Calculated properties

Task: estimate the scalar-relativistic CCSD(T) result for a pair of neutral Cu and Sr atoms in vacuum (lowest-lying state found, central collision (b = 0), energy in the centre-of-mass frame) (remark: not checked against measurements).
Answer: distance of closest approach (at 1 eV) 2.013 Å, distance of closest approach (at 3 eV) 1.829 Å, distance of closest approach (at 10 eV) 1.558 Å, distance of closest approach (at 300 eV) 0.807 Å, distance of closest approach (at 1000 eV) 0.600 Å and distance of closest approach (at 3000 eV) 0.4171 Å

Task: estimate the PBEsol + Kubo-Greenwood result for amorphous Cu80O20 (melt-quenched, atoms at rest) (remark: the same calculation in r2SCAN missed its lab check on glasses; a learned potential made the glass).
Answer: residual resistivity 262 μΩ cm

Q: What does r2SCAN+rVV10 on rescaled rev-vdW-DF2 geometries give for one In-for-Si substitution 2.7 Å deep in IrSi(011) with Si termination (lattice constants ordered b < a < c) (remark: the same calculation in rev-vdW-DF2 missed its lab check on pure metals; reference state: a whole plane shifted sideways, so it may depend on the slab's size)?
A: The segregation energy (from the like site 4.5 Å deep, negative if this site is favored) is -0.22 eV.

Q: What does harmonic transition-state theory on rev-vdW-DF2 give for the elementary step SiHBr* + * → SiH* + Br* on Mo(321) (remark: this method missed its lab check on barriers; no saddle, as the path falls straight to the products)?
A: The log10 of the forward rate constant in s⁻¹ (200 °C) is 11.2, the log10 of the forward rate constant in s⁻¹ (300 °C) is 11.3, the log10 of the forward rate constant in s⁻¹ (400 °C) is 11.4 and the log10 of the backward rate constant in s⁻¹ (300 °C, per site at unit coverages) is 1.0.

Q: What does PBEsol give for polar Pca2₁ HfO2 containing Be on 3.12% of cation sites together with compensating O-site vacancies on 1.56% of O sites (fully relaxed Hf31BeO63 supercell, one special quasi-random structure)?
A: The mean static permittivity (at fixed strain) is 22.3, the static permittivity along the long axis a (at fixed strain) is 19.6, the static permittivity along b (at fixed strain) is 24.5 and the static permittivity along the polar axis c (at fixed strain) is 22.9.

Q: What does B3LYP-D4/C-PCM give for the 1st TS of Ga-As scission in GaAs wet etching (etchant H3PO4, water solvent, cluster model Ga(OH)2(H2O)-AsH2) (6 further explicit waters, etchant at 1 mol/L, a path on which the metal first binds the new group; at this point: Ga-O forms)?
A: The Ga-As distance (bond to the leaving group) is 2.410 Å, the magnitude of the imaginary frequency is 54 cm-1, the Ga-O distance (forming bond) is 2.643 Å and the angle between the forming bond and the bond to the leaving group is 82 degrees.

Q: What does HSE06-D3(BJ)//r2SCAN+rVV10 with a ωB97M-V cluster correction give for the etch step (*Si)2(*SiCl)Si• + CF3I(g) → (*Si)2(*SiCl)SiI + CF3(g) (the dangling bond taking I from CF3I) on Si(100)-(2×1), with one Cl on each dimer atom (1.18 nm² cell) (remark: r2SCAN+rVV10 missed its lab check on barriers; no saddle was found; semilocal DFT tends to lower or remove radicals' barriers)?
A: The overall barrier (largest rise from any state to a later one, desorption included) is 0.10 eV.

Q: What does r2SCAN give for an additional O atom in a-W2N (highest transition state along the easiest infinite diffusion path in a single cell, W neighbor distances 1.94/1.97/1.99 Å) (remark: a learned potential made the glass)?
A: The Bader charge of O is -1.19 e, the rough partial volume of O is 14.2 Å³ and the largest displacement of a host atom (one of W) is 0.45 Å.

Task: estimate the harmonic transition-state theory on rev-vdW-DF2 result for the elementary step CH3C(CH)NH2* + * → CH3C(C)NH2* + H* on Co(0001) (remark: this method missed its lab check on barriers).
Answer: log10 of the forward rate constant in s⁻¹ (200 °C) 9.4, log10 of the forward rate constant in s⁻¹ (300 °C) 10.1, log10 of the forward rate constant in s⁻¹ (400 °C) 10.6 and log10 of the backward rate constant in s⁻¹ (300 °C, per site at unit coverages) 8.6

Q: What does r2SCAN+rVV10//rev-vdW-DF2 give for A15 AlMo3 [Pm-3n]?
A: The energy of formation is -0.25 eV/atom.

Q: What does RPBE//rev-vdW-DF2 give for surface decomposition of SiCl2F2* to SiClF2* + Cl* on the Si termination of TiSi2(111) in the C54 phase (remark: the reactant is unbound in this method, so this means little)?
A: The activation barrier from the adsorbed reactant is 0.87 eV.

Q: What does LAK on r2SCAN geometries give for a Zn atom (bonded to 4 O; 3.80 Å from the defect) at interstitial H (charge -1; as a hydroxyl; nearest metals In at 2.5 Å, In at 2.6 Å, In at 2.8 Å, In at 2.8 Å and Zn at 3.4 Å) in amorphous In-Ga-Zn oxide (In:Ga:Zn = 10:1:1) (remark: such values missed their lab check; a learned potential made the glass; it may ionize in a larger cell; metals trap two of the electrons, and in HSE06 such forms are almost never as stable as charge +1)?
A: The quadrupole coupling C_Q of ⁶⁷Zn is -24.4 MHz.